Calculated properties

the gas-phase oxidative addition IrH(PF3)3 + CH4 → IrH2(CH3)(PF3)3 was studied in ωB97X-D3(BJ), where its entropy of reaction at 298 K and 1 bar equals -145.3 J/(mol K) and its zero-point energy difference (products minus reactants) equals 6.0 kJ/mol. Within r2SCAN, an O atom (bonded to 1 In and 2 Ga; 2.90 Å from the defect) at an O vacancy holding one H (charge -1; as H on metal; the missing O was bonded to 1 In and 2 Ga; nearest metals Ga at 1.8 Å, Ga at 2.0 Å, In at 2.4 Å, Ga at 2.8 Å and In at 3.1 Å) in amorphous oxide of In and Ga in the atomic ratio 2:1 (remark: not checked against measurements; a learned potential made the glass; it may ionize in a larger cell; metals trap two of the electrons, and in HSE06 such forms are almost never as stable as charge +1; without the cell's charged background, about 0.2 eV higher per unit of positive charge; with the core hole its sign may differ) is found to have an initial-state O 1s core-level shift (CLS) from the mean O binding energy in the defect-free film of -0.33 eV and an initial-state O 1s core-level binding energy shift relative to the same atom in the defect-free structure of 0.01 eV. Within binary-encounter-Bethe (BEB) theory on G0W0 levels//ωB97X-D3(BJ), gaseous B(SH)3 (name: tris(sulfanyl)borane) (remark: not checked against measurements) is found to have a total electron ionization cross section at 70 eV of 14.3 Å², a total electron ionization cross section at 100 eV of 13.3 Å², a total electron ionization cross section at 200 eV of 9.95 Å², a total electron ionization cross section at 500 eV of 5.56 Å² and a total electron ionization cross section at 1000 eV of 3.30 Å². gaseous SbI (name: antimony monoiodide) was studied in binary-encounter-Bethe (BEB) theory on G0W0 levels//ωB97X-D3(BJ) (remark: not checked against measurements), where its total electron ionization cross section at 70 eV equals 10.6 Å², its total electron ionization cross section at 100 eV equals 9.49 Å², its total electron ionization cross section at 200 eV equals 6.66 Å², its total electron ionization cross section at 500 eV equals 3.56 Å² and its total electron ionization cross section at 1000 eV equals 2.08 Å². Within DD-RSH-CAM, a $\mathrm{K_{i}}$ center in tetragonal barium metatitanate (P4mm, no. 99) (remark: the perfect host is probably unstable at 0 K; a lower state may be missing; this method missed its lab check on levels) is found to have an emission bandwidth at 300 K for hole capture by a center of charge 0 of 0.77 eV. Within PBEsol ΔSCF on r²SCAN+rVV10 geometries, a surface O atom (bonded to 2 Ga, and to Ga of the adsorbate; level with the adsorbate-free surface's top heavy atom) beside reacted GaMe3 (split into C2H6Ga (on O) and CH3 (on Ga)) on bare β-Ga2O3(010) (coverage 0.73 per nm²) (remark: its lab check passed, but had no case like this; the surface is metastable, as it has a lower form; other products may be lower) is found to have an E$_{B}$(O 1s) (adsorbate-free surface E$_{vac}$ = 0, calibrated to one experimental line) of 536.34 eV and an O 1s chemical shift referenced to the substrate's own O 1s line of -0.08 eV. Sc single atom + 21.8° 5/7 tilt GB (N-N bonds) in free-standing h-BN monolayer was studied in r²SCAN+rVV10 (remark: not checked against measurements; a trap on the path costs more to leave; from below, a trap on the path costs more to leave; the highest hop lies on one face, not in the crossing), where its top-to-bottom penetration barrier (E$_{b}$) from the as-landed adsorbed state equals 0.54 eV and its penetration barrier from below, relative to the landing site equals 0.65 eV. Within HSE06, the $\mathrm{V_{Ga}}$-$\mathrm{Mn_{Ga}}$ complex in wurtzite gallium mononitride (charge +2, spin 5/2, about Cs symmetry, nucleus: N with 3 Ga at 1.93 Å, 3.89 Å from the atom with the most spin, mean of 2 alike) (remark: a state with opposed spins is lower; the ground state is unsure) is found to have an isotropic hyperfine parameter A$_{iso}$ of ¹⁴N of 6.91 MHz, a dipolar hyperfine coupling T of ¹⁴N (A∥ = A$_{iso}$ + 2T) of 7.87 MHz, a C$_{Q}$(¹⁴N) of 4.55 MHz, a η of 0.05, an integrated spin magnetization in the atom's Voronoi volume of 0.885 electrons and a PAW-sphere s spin population of the atom of 0.023 electrons. a Ge•(Si₂Ge) dangling bond near the relaxed Si$_{0.5}$Ge$_{0.5}$(001)/SiO$_{2}$ boundary (0.5 Å into the Si0.5Ge0.5 from interface 2, total charge 0, reaction: Ge-H → bare Ge + H on a nearby anion) was studied in r2SCAN (remark: one path at one site in one model; the same calculation in HSE06 missed its lab check), where its forward reaction barrier equals 1.89 eV. Dissolved V in MoP (P-6m2) (rich limits set by the pure elements or spontaneous vacancies, ignoring other compounds) was studied in r2SCAN (remark: not checked against measurements), where its activation energy for interstitial diffusion at equilibrium under Mo-rich conditions, referenced to the most stable site equals 6.21 eV and its activation energy for interstitial diffusion at equilibrium under P-rich conditions, referenced to the most stable site equals 7.62 eV. isolated Cs atom on a suspended pristine GaSe monolayer (adsorption site, 64-atom periodic sheet) was studied in r²SCAN+rVV10 (remark: the spin state depends on the k-mesh), where its E$_{HOMO}$ − E$_{vac}$ (atom side) equals -2.20 eV and its E$_{LUMO}$ − E$_{vac}$ (atom side) equals -2.13 eV. The reaction Sn-O + HF → Sn-F + H-O of one molecule with one Sn-O bond in a-ZnSnO$_{3}$ (min. found across such bonds) was studied in PBE0-D3(BJ) on r²SCAN+rVV10 geometries (remark: barely checked against measurements; a learned potential made the glass; probably about 0.2 eV too low, to judge by coupled cluster on molecules; the search is unsure in glasses with a metal; the molecule may have easier ways to react; the attacked bond doesn't fully break; the energy may include a settling of the glass), where its transition-state energy relative to the gas-phase molecule and pristine glass equals 0.16 eV. Within PBEsol, the band of the N-H stretch of weakly hydrogen-bonded NH bonded to two Si (one mode per cell) at the reacting site after the step N-H* + Hf(OMe)4 → N-Hf(OMe)3* + MeOH on β-Si3N4(0001) with 6.0 NH2 and 6.0 NH per nm² (1.5 nm² cell) (remark: not checked against measurements; the product may have lower forms) is found to have an integrated IR absorption intensity per cell, polarised along the surface normal of 9.3 km/mol. An N atom (in CuH3N2; bonded to H, N and Cu) of the adsorbed product of the step O-Cu(hfac)* + N2H4 → O-Cu(NHNH2)* + Hhfac (earlier: Cu(hfac)2 binds at O-H and loses hfac as Hhfac) on α-cristobalite SiO2(101) with 4.9 single silanols per nm² (coverage 0.61 per nm²) was studied in r²SCAN on r²SCAN+rVV10 geometries (remark: the product may have lower forms), where its ground-state partial charge on N from Bader analysis equals -0.59 e and its on-site spin magnetic moment μ$_{s}$ of N (ground state, no core hole) equals 0.41 μ_B. Within PBE0-D3(BJ)/SMD//B3LYP-D4 with no outer waters, the aqueous conversion of [Hf(C2H3O2)2(OH)3(H2O)]⁻ (pentagonal bipyramidal, singlet, ligand bound by 3 carboxyl O) to [Hf(C2H3O2)2(OH)3]⁻ (pentagonal bipyramidal, singlet, ligand bound by 4 carboxyl O) (balanced by liquid water; ligand, in any protonation state: acetate) (remark: not checked against measurements) is found to have a standard free energy change ΔG° at 25 °C of -8.2 kJ/mol. Within RPBE, diffusion of Pt along the Cu(111)–TaN(0001) coincidence boundary, with N-terminated WC-type TaN (lattices matched 4:3 by surface cells, in-plane rotation 30°, TaN lattice strained to fit by -0.6% and -0.6%) (remark: the same calculation in r2SCAN missed its lab check; an idealized interface) is found to have a segregation energy relative to the most stable site in bulk Cu (negative = favourable) of -0.03 eV. Sb dissolved in cubic columbium (Im$\bar{3}$m, no. 229) was studied in optB86b-vdW on r²SCAN geometries (remark: the same calculation in r2SCAN missed its lab check on differences between solutes), where its activation energy for vacancy-mediated diffusion at equilibrium, referenced to the most stable site equals 3.18 eV. The $\mathrm{V_{O}}$-$\mathrm{Y_{Zr}}$ complex in zircon (ZrSiO$_{4}$) (defect charge of +1) was studied in r2SCAN (remark: such values missed their lab check), where its O 1s core-electron binding energy shift ΔCEBE referenced to defect-free bulk (initial-state model, mean of 2 atoms at a distance of 3.3 Å from the defect centre) equals 0.40 eV, its O 1s core-electron binding energy shift ΔCEBE referenced to defect-free bulk (initial-state model, mean of 2 atoms at a distance of 3.4 Å from the defect centre) equals 0.17 eV, its initial-state Si 2p core-level binding energy shift relative to the pristine crystal for an atom 3.5 Å from the defect center equals 0.71 eV, its initial-state O 1s core-level binding energy shift relative to the pristine crystal for an atom 3.6 Å from the defect center equals 0.76 eV, its initial-state O 1s core-level binding energy shift relative to the pristine crystal for an atom 3.9 Å from the defect center equals 0.46 eV and its initial-state O 1s core-level binding energy shift relative to the pristine crystal for an atom 4.5 Å from the defect center equals 0.41 eV. A $\mathrm{Co_{Os}}$ center in cubic OsAl (Pm$\bar{3}$m, no. 221) (element-rich limits at μ$_{i}$ = μ$_{i}$(pure element) or where a vacancy formation energy reaches zero, other compounds neglected) was studied in r2SCAN (remark: not checked against measurements), where its heat of solution of bulk cobalt at the Os-rich limit equals 0.00 eV and its heat of solution of bulk cobalt at the Al-rich limit equals -0.89 eV. An O atom (bonded to 1 Ga and 2 Zn; 2.75 Å from the defect) at interstitial H (charge -1; as a hydroxyl; nearest metals Zn at 2.4 Å, Ga at 2.4 Å, Zn at 2.5 Å, Zn at 2.7 Å and Zn at 2.7 Å) in amorphous oxide of Ga and Zn in the atomic ratio 1:5 was studied in HSE06 on r²SCAN geometries (remark: such values missed their lab check; a learned potential made the glass; metals trap two of the electrons, and in HSE06 such forms are almost never as stable as charge +1; includes a lasting rearrangement of the glass; the sign means little, as η is near 1), where its electric quadrupole coupling constant C_Q of the O-17 nucleus equals -5.37 MHz. the reaction AlH(CH3)2Cl* + NiCl* → AlH(CH3)Cl* + Ni(CH3)Cl* on Al-terminated Ni2Al3(10-11) was studied in r²SCAN+rVV10//rev-vdW-DF2 (remark: this method puts whole depositions too far uphill), where its surface reaction energy ΔE, each adsorbate in its own cell equals -0.24 eV. Within HSE06 on r²SCAN geometries, an O atom (bonded to 2 Ga and 1 Zn; 2.95 Å from the defect) at an O vacancy holding one H (charge +1; as H on metal; the missing O was bonded to 1 Ga and 2 Zn; nearest metals Ga at 1.7 Å, Zn at 2.0 Å, Zn at 2.2 Å, Zn at 2.9 Å and Zn at 3.8 Å) in amorphous oxide of Ga and Zn in the atomic ratio 1:1 (remark: such values missed their lab check; a learned potential made the glass) is found to have an electric quadrupole coupling constant C_Q of the O-17 nucleus of 4.82 MHz. the protonolysis reaction RhF$_{6}$(g) + PH$_{3}$(g) → Rh(PH$_{2}$)F$_{5}$(g) + HF(g) was studied in PW6B95-D3(BJ)//ωB97X-D3(BJ) (remark: the same calculation in ωB97M-V missed its lab check on transition metals' reaction enthalpies; a species has a lower, rearranged form; a species is a high-lying quartet, not what would really form), where its enthalpy change from reactants to products at 298 K equals -191.1 kJ/mol. Within r²SCAN+rVV10 on rescaled rev-vdW-DF2 geometries, Nb in place of one Co atom 0.1 Å below the Co/Si-terminated CoSi(100) surface (remark: the same calculation in rev-vdW-DF2 missed its lab check on pure metals; the slab may have a lower magnetic state; the clean slab may be magnetic) is found to have a Nb_Co defect formation energy (μ_Nb from solid Nb, μ_Co from ferromagnetic bulk Co) of 0.77 eV.